Calculated properties

Sc3NbNi8 (space group R3m) by r2SCAN meta-GGA -> volume per atom 13.2 Å^3/atom
C7H13NO2 (space group P-1) by r²SCAN+rVV10 -> E_form -0.36 eV atom⁻¹
KSn3As3 (space group Pnma) by r²SCAN+rVV10 -> energy spacing of the two uppermost valence bands 0.25 eV
Y2AuSn2 (space group C2/m) by r2SCAN meta-GGA -> N(EF) with SOC 0.64 per eV per atom
Y4MnGa12 (space group Im-3m) by r2SCAN meta-GGA -> electric field gradient (EFG) Vzz at yttrium nuclei 2.61 ×10²¹ V/m², EFG asymmetry parameter η at the Y site 0.00, electric field gradient (EFG) Vzz at manganese nuclei 0.00 ×10²¹ V/m²
Sr2TiPt4Ge3 (space group P-4m2) by r2SCAN meta-GGA -> calculated band-gap energy (incl. SOC) 0.00 eV
P (space group Pmna) by r²SCAN+rVV10 -> real part of the dielectric function at 633 nm 13, imaginary dielectric function ε2(633 nm) 2.8
Tl2ScNpS4 (space group P2/m) by r²SCAN+rVV10 -> occupied Np 5f band centre relative to the VBM -0.92 eV, S 3p electron count per atom (filled states) 4.6, occupied S 3p band centre relative to the VBM -3.66 eV
CsMoO2(NO3)3 (space group C2) by r2SCAN meta-GGA -> hull distance 0.0 meV atom⁻¹, cohesive energy 4.18 eV atom⁻¹, volumetric mass density 2.97 g/cm3
Y2Ni5Zn12 (space group R-3m) by r2SCAN meta-GGA -> calculated bandgap energy 0.00 eV
Rb2CuGeCl5 (space group Cmc2_1) by r²SCAN + spin-orbit coupling -> VB spin splitting 10 meV, k-linear spin-splitting coefficient of the valence band 0.23 eV Å, CB spin splitting 8 meV
ZrMoN (space group P4/nmm) by r2SCAN meta-GGA -> imaginary part of the interband dielectric function at 0.5 eV 29, imaginary part of the interband dielectric function at 0.75 eV 17, imaginary part of the interband dielectric function at 1 eV 11, imaginary part of the interband dielectric function at 1.25 eV 15, imaginary part of the interband dielectric function at 1.5 eV 21, imaginary part of the interband dielectric function at 2 eV 12